Calculated properties

amorphous SiO₂ surface with a coverage of 4.1 OH/nm², etch step (*O)SiF3 + HBr(g) → *OH + SiBrF3(g) (HBr breaking the last Si-O back bond; once the site has reacted with 2 HF), Si center with bond distances of 1.56, 1.57 and 1.57 Å to F and 1.60 Å to O before reaction, 1.60 Å bond cleaved, 1.45 nm² simulation cell | r2SCAN+rVV10 (remark: one patch of a glass that a learned potential made; one site of one small amorphous model; the surface is metastable, as it has a lower form) | Si-Br distance at the transition state (a bond that the reaction forms) 2.76 Å | O-H distance at the transition state (a bond that the reaction forms) 1.05 Å | Br-H distance at the transition state (a bond that the reaction breaks) 1.93 Å | Si-O distance at the transition state (a bond that the reaction breaks) 1.72 Å